Calculated properties

r2SCAN run on Er2FeNiC2 (P42/mmc) finished: ΔH_f = -0.44 eV atom⁻¹
r2SCAN run on Ba3Sc2V2As2O5 (I4/mmm) finished: ΔH_f = -2.55 eV atom⁻¹
r2SCAN run on LiLaSe2(0001) (R-3m) finished: VBM depth below vacuum = 5.20 eV
r2SCAN run on ZnHfRuO6 (P6322) finished: crystallographic density D_x = 7.22 g/cm^3, ΔE vs. competing phases = 178 meV/atom, E_coh = 5.33 eV atom⁻¹, total DOS at the Fermi energy = 0.23 per eV per atom
r2SCAN run on CoAl2Si (P21/c) finished: crystallographic density D_x = 4.37 g/cm^3, ΔE vs. competing phases = 52 meV/atom, E_coh = 4.45 eV atom⁻¹, total DOS at the Fermi energy = 0.27 per eV per atom
r2SCAN run on Er4MgCo (F-43m) finished: bulk modulus K = 55 GPa
r2SCAN+rVV10 run on Au2SbO3 (P21/c) finished: total magnetic moment per atom = 0.00 μB/atom
r2SCAN+U run on FeZrO4 (P21/c) finished: volume = 10.8 Å³ per atom
r2SCAN run on Ba2MnTaO6 (P42/mmc) finished: stabilization energy of the best altermagnetic state over the best non-altermagnetic state = -78.4 meV per magnetic atom
r2SCAN+rVV10 run on SnWO3 (P-3), NSP calculation finished: calculated E_g = 0.00 eV
r2SCAN+U run on La2TbTiO6 (P21/c) finished: crystallographic density D_x = 6.88 g/cm^3, ΔE vs. competing phases = 34 meV/atom
r2SCAN run on Sr2ZnI6 (C2/m) finished: ΔH_f = -1.52 eV atom⁻¹